Formula; Space group; Method; Result
Ti6AlSb; Amm2, #38; r²SCAN; "field gradient Vzz (Al) -0.62 ×10²¹ V/m²; field gradient's asymmetry (Al) 0.44; quadrupole coupling size (Al) 2.20 MHz; highest NQR line (Al) 0.637 MHz; field gradient Vzz (Sb) 3.32 ×10²¹ V/m²; field gradient's asymmetry (Sb) 0.72"
TiNb2Zn; P4/mmm; r²SCAN; "field gradient Vzz (Ti) -3.16 ×10²¹ V/m²; field gradient's asymmetry (Ti) 0.00; quadrupole coupling size (Ti) 18.9 MHz; highest NQR line (Ti) 4.04 MHz; field gradient Vzz (Nb) 2.53 ×10²¹ V/m²; field gradient's asymmetry (Nb) 0.88"
TiMoSi; Pnma, #62; r²SCAN; "field gradient Vzz (Ti) 1.95 ×10²¹ V/m²; field gradient's asymmetry (Ti) 0.31; quadrupole coupling size (Ti) 11.7 MHz; highest NQR line (Ti) 2.48 MHz; field gradient Vzz (Mo) -6.03 ×10²¹ V/m²; field gradient's asymmetry (Mo) 0.39"
Y2RuPdAl4; Amm2; r²SCAN; "field gradient Vzz (Ru) 5.61 ×10²¹ V/m²; field gradient's asymmetry (Ru) 0.29; quadrupole coupling size (Ru) 62.4 MHz; highest NQR line (Ru) 18.4 MHz; field gradient Vzz (Pd) -4.43 ×10²¹ V/m²; field gradient's asymmetry (Pd) 0.72"